DFT results

r2SCAN meta-GGA run on Y4Se5 [I4/m] finished: V/N = 26 Å^3/atom
r2SCAN meta-GGA run on ZrPtIn [P-62c] finished: V/N = 20 Å^3/atom